DFT results

According to PBEsol, the Ca_Ga defect in wurtzite GaN in P6_3mc, no. 186 (charge -1) has a separation between the calcium atom and each of its 3 nearest nitrogen atoms of 2.19 Å, a Ca–N bond-stretching force constant (3 nearest N neighbours) of 8.4 eV/Å², a d(Ca–N) for the 4th nearest N atom of 2.22 Å and a bond-stretching force constant k between Ca and its 4th closest N atom of 7.2 eV/Å².